First-principles data

SrNbSb₂ (R-3m)
functional: BLYP
remark: doubtful: it includes the strain energy of another functional's geometry
E_f: -0.4 eV/atom

PtHg₇ (Fm-3m)
functional: r²SCAN
E_f: 0.2 eV/atom